First-principles data

r2SCAN gives TaVSi6C8 (Pm) (+3% uniaxial strain along [100]) an average volume per atom of 11.2 Å³/atom.
r2SCAN predicts that ordered Al0.5Ga0.5B2 (Fmm2, orthorhombic) has a mean density of states in a window of roughly ±0.4 eV centred on EF of 0.131 states/eV per atom and an energy relative to the ordered Immm structure of -5.233 meV/atom.
PET-OMat-S (machine-learned potential) predicts that MgLi2SiS4 (I-42m, tetragonal) has a lowest optical-branch frequency at the BZ center (negative for an imaginary mode) of 123.6 1/cm.
r2SCAN gives Sr2Ca2Bi2Se (I4/mmm) (at 1 GPa) a relative change in volume ΔV/V0 of -2.635 %.
r2SCAN+rVV10 predicts that MoNiCuAl (P4mm) has a mean density of states in a window of roughly ±0.2 eV centred on EF of 0.489 states/eV per atom and a Fermi-surface average of vF of 4.764 10⁵ m/s.
HSE06 gives Sc5GaN6 (C2/m) an average volume per atom of 11.1 Å³/atom.
r2SCAN predicts that TiMn4Mo (F-43m, cubic) has a bulk modulus B of 267 GPa.
MACE-MPA-0 (machine-learned potential) predicts that Fe5Co6Ga (Immm, orthorhombic) has a Hill-averaged shear modulus GH of 106.0 GPa, a polycrystalline Young's modulus (Hill) of 271.2 GPa, a νH of 0.279, a longitudinal wave velocity of the polycrystalline aggregate of 6.463 km/s, a transverse sound velocity vt of the polycrystalline aggregate of 3.576 km/s and a Debye temperature (elastic) of 522.0 K.